Computed values

cubic scandium oxide (space group Ia-3), pair made of substitutional aluminum on the scandium site and a hydrogen interstitial (Al(Sc)–H(i)), q = +1, point group C1 | PBEsol at r²SCAN's lattice | H-O bond distance at the defect site 1.015 Å | H...O separation between the hydrogen of the defect and the closest acceptor it points towards 1.689 Å | average distance between the defect Al atom and 2 neighboring O atoms 1.928 Å